| Crystal | Space group | Method | Result |
|---|---|---|---|
| Zr2As2TeSe | Imm2 | DFT (r2SCAN) | Bader volume averaged over Zr sites 14.0 Å3; Bader volume averaged over As sites 24.0 Å3; Bader volume averaged over Te sites 29.0 Å3; Bader volume averaged over Se sites 26.2 Å3 |
| PtNiSrGe$_{2}$ | #119 | DFT (r2SCAN) | Bader volume averaged over Sr sites 17.8 Å3; Bader volume averaged over Ni sites 15.0 Å3; Bader volume averaged over Pt sites 23.3 Å3; Bader volume averaged over Ge sites 19.3 Å3 |
| InAuY | #189 | DFT (r2SCAN) | Bader volume averaged over Y sites 16.0 Å3; Bader volume averaged over Au sites 29.0 Å3; Bader volume averaged over In sites 23.3 Å3 |
| Ca4NiSn8 | Pmm2 | DFT (r2SCAN) | Bader volume averaged over Ca sites 14.9 Å3; Bader volume averaged over Ni sites 17.5 Å3; Bader volume averaged over Sn sites 32.9 Å3 |
| Al$_{3}$Cr$_{2}$Sc$_{4}$C$_{3}$ | #15 | DFT (r2SCAN) | Bader volume averaged over Sc sites 10.5 Å3; Bader volume averaged over Cr sites 11.8 Å3; Bader volume averaged over Al sites 23.4 Å3; Bader volume averaged over C sites 13.7 Å3 |
| Os$_{3}$Th$_{7}$ | #186 | DFT (r2SCAN) | Bader volume averaged over Th sites 27.3 Å3; Bader volume averaged over Os sites 28.2 Å3 |
| Tm2YbS4 | Pnma | DFT (r2SCAN) | Bader volume averaged over Tm sites 14.3 Å3; Bader volume averaged over Yb sites 16.0 Å3; Bader volume averaged over S sites 28.0 Å3 |
| Ga$_{2}$In$_{4}$Ag | #9 | DFT (r2SCAN) | Bader volume averaged over Ag sites 22.6 Å3; Bader volume averaged over In sites 25.4 Å3; Bader volume averaged over Ga sites 21.5 Å3 |